DFT results

PBE gives Mg4As2S (P3m1, No. 156) (P3m1 ordering, 50% unlike pairs) a ΔE relative to the P-6m2 ordered structure (100% unlike pairs) of 71.39 meV atom⁻¹.